Calculated properties

crystal, system, functional, remark, result
pristine Mo(110), "reaction MoO2Cl2 → MoO2Cl* + Cl* at a full inhibitor layer of pinacolborane (bound by HBpin → BC6H12O2* + ½ H2; 2.6 per nm²), 1.54 nm² supercell", rev-vdW-DF2//r²SCAN+rVV10, not checked against measurements; the top may be a constrained point on the way into the layer, apparent activation energy relative to the separated reactants 0.56 eV
pristine W(110), "reaction C3H7O* + H2 → iPrOH + H* at a full inhibitor layer of isopropanol (bound by iPrOH → C3H7O* + ½ H2; 4.0 per nm²), 1.48 nm² supercell", optB88-vdW//r²SCAN+rVV10, r2SCAN+rVV10 missed its lab check on layers' densities and losses; a barrierless path may exist; a higher saddle may lie on the way, apparent activation energy relative to the separated reactants 0.52 eV; maximum barrier from a local minimum on the reaction path 1.69 eV
amorphous SiO₂ with 4.1 OH/nm², "reaction O-H* + Co(iPr-amd)2 → O-Co(iPr-amd)* + HiPr-amd (Co(iPr-amd)2 = bis(N,N'-diisopropylacetamidinato)cobalt) at a full inhibitor layer of (dimethylamino)trimethylsilane (bound by SiMe3(NMe2) + H* → SiC3H9* + C2H7N; 2.8 per nm²), less one molecule per cell,, 1.45 nm² supercell", r²SCAN+rVV10, not checked against measurements; one patch of a glass that a learned potential made; the slab has a lower form, "apparent activation energy relative to the separated reactants -0.44 eV; Ea from the adsorbed state 0.38 eV; TS energy on the inhibited surface relative to that on the uninhibited surface, each at its best site 0.56 eV; reaction energy from the separated reactants to the adsorbed products -1.20 eV; overall reaction energy, separated reactants to separated products -0.01 eV"
amorphous Al₂O₃ with 7.2 OH/nm², "reaction O-H* + MoO2Cl2 → O-MoO2Cl* + HCl at a full inhibitor layer of pinacolborane (bound by HBpin + H* → BC6H12O2* + H2; 2.7 per nm²), 1.11 nm² supercell", rev-vdW-DF2//r²SCAN+rVV10, "not checked against measurements; from a constrained structure, not a true saddle; one patch of a glass that a learned potential made; the slab has a lower form", apparent activation energy relative to the separated reactants 0.61 eV; Ea from the adsorbed state 1.11 eV
bare TiN(100), "reaction RuO4 → RuO3* + O* at a full inhibitor layer of 2,2,6,6-tetramethyl-3,5-heptanedione (enol) (bound by Hthd → C11H19O2* + ½ H2; 1.7 per nm²), less one molecule per cell,, 1.78 nm² cell", r²SCAN+rVV10, "not checked against measurements; from a constrained structure, not a true saddle; its electronic state is in doubt; other bonds change too", "apparent activation energy relative to the separated reactants -7.54 eV; TS energy on the inhibited surface relative to that on the uninhibited surface, each at its best site -0.55 eV"
bare Pt(111), "reaction Hf(NMe2)4 → Hf(NMe2)3* + NMe2* (Hf(NMe2)4 = tetrakis(dimethylamido)hafnium) at a full inhibitor layer of acetic acid (bound by AcOH → C2H3O2* + ½ H2; 7.2 per nm²), 1.67 nm² cell", optB88-vdW//r²SCAN+rVV10, "not checked against measurements; a surface atom is drawn up, over an unknown barrier; from a constrained structure, not a true saddle; the inhibitors move aside, over an unknown barrier", "apparent activation energy relative to the separated reactants 1.53 eV; Ea from the adsorbed state 2.26 eV; TS energy on the inhibited surface relative to that on the uninhibited surface, each at its best site 4.20 eV"
w-CoO(0001) with a bridging OH density of 5.7 × 10¹⁴ cm⁻² (Co native oxide model), "reaction MoO2Cl2 → MoO2Cl* + Cl* at a full inhibitor layer of butylphosphonic acid (bound by BuPO3H2 → PC4H10O3* + H*; 2.8 per nm²), 1.40 nm² supercell", rev-vdW-DF2//r²SCAN+rVV10, not checked against measurements; this method nearly closes the oxide's gap, "apparent activation energy relative to the separated reactants 0.19 eV; Ea from the adsorbed state 1.09 eV; TS energy on the inhibited surface relative to that on the uninhibited surface, each at its best site 2.26 eV; reaction energy from the separated reactants to the adsorbed products -0.70 eV"
bare Ru(0001), "reaction Hf(NMe2)4 → Hf(NMe2)3* + NMe2* (Hf(NMe2)4 = tetrakis(dimethylamido)hafnium) at a full inhibitor layer of butylsilane (bound by SiH3(nBu) → SiC4H10* + H2; 6.3 per nm²), less one molecule per cell,, 1.57 nm² cell", rev-vdW-DF2//r²SCAN+rVV10, "not checked against measurements; a surface atom is drawn up, over an unknown barrier; from a constrained structure, not a true saddle; the reference layer relaxed to a lower form", "apparent activation energy relative to the separated reactants 6.27 eV; Ea from the adsorbed state 6.83 eV; TS energy on the inhibited surface relative to that on the uninhibited surface, each at its best site 8.83 eV"
hydroxyl-covered (1̄11) face of monoclinic-phase HfO₂ with 2.3 singly coordinated and 2.3 bridging OH species per nm², "reaction O-H* + MoO2Cl2 → O-MoO2Cl* + HCl at a full inhibitor layer of (dimethylamino)trimethylsilane (bound by SiMe3(NMe2) + H* → SiC3H9* + C2H7N; 3.1 per nm²), less one molecule per cell,, 1.31 nm² supercell", r²SCAN+rVV10, not checked against measurements; a lower path may exist; the reference layer relaxed to a lower form; the top may be a constrained point on the way into the layer, "apparent activation energy relative to the separated reactants -0.20 eV; TS energy on the inhibited surface relative to that on the uninhibited surface, each at its best site 1.80 eV"
"amorphous Si3N4 with 4.3 NH2 and 4.3 NH per nm², carrying the product of Ru(PhEt)(Et-chd) → Ru(PhEt)* + Et-chd", "reaction Ru(PhEt)* + H2 → RuH(PhEt·H)*, 1.16 nm² cell", HSE06-D3(BJ)//r²SCAN+rVV10, not checked against measurements; a lower path may exist; a spin crossing wasn't calculated; its edge-sharing tetrahedra may be unusually reactive; one patch of a glass that a learned potential made; the precursor's own reaction is doubtful; the reference surface relaxed to a lower form; the slab has a lower form; the surface rearranged as it relaxed, apparent activation energy relative to the separated reactants 0.26 eV; maximum barrier from a local minimum on the reaction path 1.73 eV
bare Cu(111), "reaction [CHO2]* + Ru(tmm)(CO)3 → [CHO2]Ru(tmm)(CO)2* + CO (Ru(tmm)(CO)3 = tricarbonyl(trimethylenemethane)ruthenium) at a full inhibitor layer of HCOOH (bound by HCOOH → CHO2* + ½ H2; 6.7 per nm²), less one molecule per cell,, 1.48 nm² cell", r²SCAN+rVV10, not checked against measurements, "apparent activation energy relative to the separated reactants 0.79 eV; Ea from the adsorbed state 1.58 eV; reaction energy from the separated reactants to the adsorbed products -0.05 eV; overall reaction energy, separated reactants to separated products 0.97 eV"
m-ZrO₂(1̄11) hydroxylated with 4.5 bridging OH nm⁻², "reaction O-H* + Mo(cht)(CO)3 → O-Mo(CO)3(cht·H)* (Mo(cht)(CO)3 = tricarbonyl(cycloheptatriene)molybdenum), 1.33 nm² supercell", HSE06-D3(BJ)//r²SCAN+rVV10, r2SCAN+rVV10 missed its lab check on barriers, apparent activation energy relative to the separated reactants -0.42 eV; maximum barrier from a local minimum on the reaction path 0.89 eV
"model Ru native oxide: disordered RuO₂ overlayer on Ru(0001), 3.8 OH per nm²", "reaction Ru(tmm)(CO)3 → Ru(tmm)(CO)2* + CO (Ru(tmm)(CO)3 = tricarbonyl(trimethylenemethane)ruthenium) at a full inhibitor layer of 3-hexyne (bound by hexyne → C6H10*; 0.6 per nm²), 1.57 nm² supercell", r²SCAN+rVV10, "not checked against measurements; a spectator ligand has slipped on or left its metal; from a constrained structure, not a true saddle; one patch of a glass that a learned potential made; the true top may be higher", "apparent activation energy relative to the separated reactants 0.05 eV; TS energy on the inhibited surface relative to that on the uninhibited surface, each at its best site -0.27 eV"
"bare CoSi2(111), ending in a Si-Co-Si trilayer", "reaction Hf(NMe2)4 → Hf(NMe2)3* + NMe2* (Hf(NMe2)4 = tetrakis(dimethylamido)hafnium) at a full inhibitor layer of (dimethylamino)trimethylsilane (bound by SiMe3(NMe2) → SiC5H14N* + H*; 2.7 per nm²), 1.10 nm² cell", rev-vdW-DF2//r²SCAN+rVV10, "not checked against measurements; a surface atom is drawn up, over an unknown barrier; from a constrained structure, not a true saddle", "apparent activation energy relative to the separated reactants 3.71 eV; Ea from the adsorbed state 4.36 eV; TS energy on the inhibited surface relative to that on the uninhibited surface, each at its best site 6.31 eV"
bare Ir(111), "reaction MoO2Cl2 → MoO2Cl* + Cl* at a full inhibitor layer of aniline (bound by aniline → aniline*; 1.3 per nm²), 1.59 nm² cell", r²SCAN+rVV10, not checked against measurements, "apparent activation energy relative to the separated reactants -2.90 eV; TS energy on the inhibited surface relative to that on the uninhibited surface, each at its best site -0.49 eV; reaction energy from the separated reactants to the adsorbed products -3.06 eV"
OH-terminated hexagonal La₂O₃(0001) at a coverage of 10.0 OH nm⁻², "reaction O-H* + Hf(NMe2)4 → O-Hf(NMe2)3* + HNMe2 (Hf(NMe2)4 = tetrakis(dimethylamido)hafnium) at a full inhibitor layer of aniline (bound by aniline + OH* → C6H6N* + H2O; 3.3 per nm²), 1.20 nm² supercell", optB88-vdW//r²SCAN+rVV10, "not checked against measurements; a higher saddle may lie on the way; an unconfirmed saddle; the slab has a lower form; the surface has many forms, and lower ones may exist", "apparent activation energy relative to the separated reactants 1.12 eV; Ea from the adsorbed state 2.14 eV; TS energy on the inhibited surface relative to that on the uninhibited surface, each at its best site 2.72 eV"